DFT results

wurtzite AlN in P63mc, +1% uniaxial strain along [0001]
functional: PBEsol
computed minimum direct band gap: 4.084 eV
experiment: unstrained AlN (wurtzite, P63mc): band gap = 6.2 eV (300 K, direct)

CaZnO₂ in #115
functional: PBEsol
computed minimum direct band gap: 1.861 eV

InGa₂Al₃As₆ in #6
functional: PBEsol
computed minimum direct band gap: 0.897 eV

Mg3ZnSi2O8 in R-3m
functional: HSE06
computed minimum direct band gap: 5.614 eV

wurtzite GaN in P63mc, +3% biaxial strain in the (11-20) plane, other dimensions held
functional: GW (G₀W₀@PBE)
computed minimum direct band gap: 2.045 eV
experiment: unstrained GaN (2H, P63mc): band gap = 3.4 eV

Ba₂SeS in #123, (001) in-plane biaxial strain of +3.6%
functional: GW (G₀W₀@LDA)
computed minimum direct band gap: 3.177 eV

HfZrGe2O8 in Pmmm
functional: r2SCAN0
computed minimum direct band gap: 3.701 eV

HfZrSe₄ in #164
functional: PBE+D3(BJ)
remark: doubtful: the gap is so narrow that the bands may be crossed or inverted
computed minimum direct band gap: 0.964 eV